First-principles data

| Crystal | Symmetry | Functional | Result |
|---|---|---|---|
| monoclinic Ac₂ZnRhO₆ | P2₁/c | r2SCAN | density-of-states mass of conduction electrons 9.3 m0; Nc at room temperature 7.1e+20 cm⁻³; spacing of the two lowest conduction bands in the spin channel of the CBM 0.00 eV; hole effective mass mp* 6.7 m0; DOS effective mass m*_DOS (holes) 7.1 m0; Nv at room temperature 4.8e+20 cm⁻³ |
| hexagonal SrPd₃Cu₂ | P6/mmm | r2SCAN | absorption cross section per unit volume of a small sphere in water from 400 to 700 nm 17 μm²/μm³; absorption cross section per unit volume of a small sphere in water from 700 to 1350 nm 4.1 μm²/μm³ |
| CaIrGaAl3 | Pmma | r2SCAN | mean ε2 over 800–2500 nm (interband only, no Drude term) 11 |
| tetragonal CaYSc₂ | P4mm | r2SCAN | unscreened Drude plasma frequency ħω_p 1.91 eV; minimum unscreened plasma energy over polarizations 1.27 eV; first (lowest) plasmon energy 11.51 eV; plasmonic quality factor −ε1/ε2 at 633 nm 0.35; solar absorptance of an opaque sample 43 %; daylight transmission at 10 nm thickness 35 % |
| triclinic C₁₆H₈F₄I₂N₂O₂ | P1̄ | r2SCAN+SOC | valence-band spin splitting 0.00 meV; valence-band linear Rashba/Dresselhaus spin-splitting coefficient 0.00 eV Å; spin splitting of the conduction band 0.00 meV; SOC-induced spin-splitting parameter α (conduction band) 0.00 eV Å |
| tetragonal VRhPdAu | P4mm | r2SCAN | mean V Bader volume 9.6 Å3; mean Rh Bader volume 16.1 Å3; mean Pd Bader volume 16.6 Å3; mean Au Bader volume 17.7 Å3 |
| hexagonal Y₃NiIn₃Sn₂ | P6̄2m | r2SCAN | modulus of hydrostatic compression 70.4 GPa |
| tetragonal LaMg₂SnGe | I4mm | r2SCAN | reflectance dip wavelength 500 nm; reflectance at the local minimum of the reflection spectrum 49 % |
| cubic Am₂CrGa₆ | Fm3̄m | r2SCAN | Am 6d projected DOS at the Fermi level (states/eV per Am atom) 0.31; Am 5f projected DOS at the Fermi level (states/eV per Am atom) 0.59; Cr 3d projected DOS at the Fermi level (states/eV per Cr atom) 0.58; Ga 4s projected DOS at the Fermi level (states/eV per Ga atom) 0.034; Ga 4p projected DOS at the Fermi level (states/eV per Ga atom) 0.19 |
| Rh5Ge7 | I4mm | r2SCAN | volume 16.2 Å³ per atom |
| trigonal Sr₃CoTa₂O₉ | P3̄m1 | r2SCAN+U | abs(m_spin) on Co (SOC) 2.61 μB |
| orthorhombic Sc₂Mn₃ | Cmce | r2SCAN | logarithmic derivative of the magnetic moment with respect to volume 1.12; modulus of hydrostatic compression 56.6 GPa |